First-principles data

Q: What does PBEsol give for 3R-silver indium oxide (+1% uniaxial deformation along [112̄0])?
A: The lowest optical phonon frequency at Γ (imaginary shown as negative) is 83.20 cm-1.

Q: What does PBEsol give for B2 PdIn (+2% (111) biaxial strain)?
A: The lowest optical phonon frequency at Γ (imaginary shown as negative) is 124.2 cm-1.

Task: estimate the HSE06 result for ScZrN₂ in P4/mmm (-0.5% uniaxial deformation along [110]).
Answer: lowest optical phonon frequency at Γ (imaginary shown as negative) 250.3 cm-1

Q: What does r2SCAN give for stannite Cu₂HgGeTe₄ in I4̄2m?
A: The lowest optical phonon frequency at Γ (imaginary shown as negative) is 36.30 cm-1, the average κ_L at room temperature is 2.701 W/mK, the lattice thermal conductivity perpendicular to the c axis at room temperature is 2.921 W/mK, the c-axis lattice thermal conductivity at room temperature is 2.262 W/mK and the orientation-averaged phonon thermal conductivity at room temperature for isotopically pure material is 2.730 W/mK.

Task: estimate the r2SCAN result for PbO₂ (lead dioxide) in C2/m (+1% uniaxial deformation along [010]).
Answer: lowest optical phonon frequency at Γ (imaginary shown as negative) 76.08 cm-1

Q: What does PET-OMat-S (machine-learned potential) give for Sn₅S₂Se₂Te in R3m?
A: The lowest optical phonon frequency at Γ (imaginary shown as negative) is 27.59 cm-1.

Q: What does r2SCAN give for TaNbCu3Al3 in P4mm (+3% biaxial strain in the (001) plane)?
A: The lowest optical phonon frequency at Γ (imaginary shown as negative) is 111.5 cm-1.

Task: estimate the r2SCAN result for In3BN3P in P3m1 (-1% biaxial strain in the (11-20) plane).
Answer: lowest optical phonon frequency at Γ (imaginary shown as negative) 57.50 cm-1